DFT results

| Crystal | Symmetry | Case | experimental value | Method | Result |
|---|---|---|---|---|---|
| RbRhSe2 | R3m | - | - | vdW-DF2 | calculated smallest direct gap 0.846 eV |
| Sr4S3Se | Pm-3m | - | - | r2SCAN | calculated smallest direct gap 2.850 eV |
| Cs2BiOF5 | I4mm | - | - | HSEsol | calculated smallest direct gap 3.598 eV |
| BaZrSi2O7 | C2 | same cell size and shape as SrZrSi2O7 | - | PBE0 | calculated smallest direct gap 7.361 eV |
| LiNbO3 (lithium niobate) | P4mm | - | LiNbO3 (R3c): smallest direct gap = 3.8 eV (single crystal, optical absorption) | SCAN | calculated smallest direct gap 2.976 eV |
| B5N4As | I-4 | same cell size and shape as B5N4P | - | GFN1-xTB (tight binding) | calculated smallest direct gap 6.599 eV |
| CsTiO6Cl | P312 | - | - | r²SCAN+D3(BJ) | calculated smallest direct gap 1.913 eV |
| Mg3ZnSn2O8 | R-3m | - | - | DD-RSH-CAM+SOC | calculated smallest direct gap 4.855 eV |
| Hf2PtS4Se2 | C2/m | - | - | HSE06+D3(BJ) | calculated smallest direct gap 1.583 eV; hole mass (harmonic mean over directions) 0.343 m_e |
| ZrO2 | P42/nmc | +2% biaxial strain in the (100) plane | ZrO2 (tetragonal, P42/nmc): smallest direct gap = 5.87 eV (film, nanostructure, 5 nm layers in Al2O3 nanolaminate, Al2O3 absorption subtracted, optical transmission and reflection) | evGW0@PBEsol | calculated smallest direct gap 6.033 eV |
| CsNa2Bi | Pmmn | uniaxial [010] strain of -1.5% | - | HSE12s | calculated smallest direct gap 0.468 eV |
| Mg3V2O8 | Cmce | +1% biaxial strain in the (001) plane | unstrained Mg3V2O8 (Cmce): optical gap = 3.85 eV (fundamental absorption boundary, optical absorption) | HSE06 | calculated smallest direct gap 5.079 eV; energy relative to the unstrained cell 1.494 meV/atom; mean in-plane stress, positive in tension 2.136 GPa |